Simulation summary

1. inward diffusion of Cl at the Al-terminated Al3Ta(110) surface, 1.4 Cl atoms/nm², from its most stable site on the surface to that 2.15 to 5 Å deep: rev-vdW-DF2 (remark: not checked against measurements; the saddle leads to a state with a displaced host atom) overall barrier (without zero-point energy) 6.81 eV
2. GaF3(01-12) plus one GaF3 unit, ligand transfer F* + HCl → Cl* + HF, which hands Cl to the added Ga atom (originally bonded to 6 F), 2.01 nm^2 surface supercell: rev-vdW-DF2//r²SCAN+rVV10 (remark: r2SCAN+rVV10 missed its lab check on barriers; a barrierless path may exist; a surface atom is also pulled from its site; the product has a lower form; the saddle may be that of another motion) overall barrier (largest rise from any state to a later one, desorption included) 1.22 eV